HSE gives NaErSi2O6 (space group C2/c) (remark: 4f levels left out) a calculated band-gap energy of 6.8 eV. HSE predicts that cubic Ba2RuH6 (space group Fm-3m, no. 225) has a calculated band-gap energy of 3.2 eV.